Calculated properties

nonpolar layered hexagonal GaN with its layers held flat and zinc substituting for 4.17% of the cations and oxygen for 4.17% of the anions, σ = 0, single SQS configuration, Ga$_{46}$Zn$_{2}$N$_{46}$O$_{2}$ by r²SCAN (remark: not checked against measurements) -> relative energy (wurtzite phase = 0) 468.0 meV per formula unit
sphalerite-structure Al$_{0.75}$Sc$_{0.25}$N:In (2.08 at.% of cations), σ = 0, single SQS configuration, Al$_{35}$Sc$_{12}$InN$_{48}$ by r²SCAN (remark: not checked against measurements) -> relative energy (wurtzite phase = 0) 98.3 meV per formula unit
Al$_{0.75}$Sc$_{0.25}$N:Ti with compensating cation vacancies, layered hexagonal with the layers fixed flat, cation-site fractions 12.5% Ti and 4.17% vacant, σ = 0, single SQS configuration, Al$_{28}$Sc$_{12}$Ti$_{6}$N$_{48}$ by r2SCAN+rVV10 (remark: not checked against measurements) -> relative energy (wurtzite phase = 0) 29.1 meV per formula unit
sphalerite-structure Al$_{0.67}$Sc$_{0.33}$N:Lu (8.33 at.% of cations), σ = 0, single SQS configuration, Al$_{28}$Sc$_{16}$Lu$_{4}$N$_{48}$ by LDA (remark: not checked against measurements) -> relative energy (wurtzite phase = 0) 131.2 meV per formula unit
sphalerite-structure ZnO:Mg (4.17 at.% of cations), σ = 0, single SQS configuration, Zn$_{46}$Mg$_{2}$O$_{48}$ by LDA (remark: not checked against measurements) -> relative energy (wurtzite phase = 0) 14.1 meV per formula unit
zinc-blende AlN co-doped with 8.33% Mg on the cation sublattice and 8.33% O on the anion sublattice, σ = 0, single SQS configuration, Al$_{44}$Mg$_{4}$N$_{44}$O$_{4}$ by PBEsol (remark: not checked against measurements) -> relative energy (wurtzite phase = 0) 40.2 meV per formula unit
AlN in the NaCl (B1) structure containing 25% calcium and 25% hafnium on the metal sites, σ = 0, single SQS configuration, Al$_{24}$Ca$_{12}$Hf$_{12}$N$_{48}$ by r²SCAN (remark: the same calculation in r2SCAN+rVV10 missed its lab check) -> relative energy (wurtzite phase = 0) 115.2 meV per formula unit
cubic zinc-blende AlN with 33.3% of the cations substituted by Ca and 16.7% by V, σ = 0, single SQS configuration, Al$_{24}$Ca$_{16}$V$_{8}$N$_{48}$ by PBEsol (remark: not checked against measurements) -> relative energy (wurtzite phase = 0) 31.7 meV per formula unit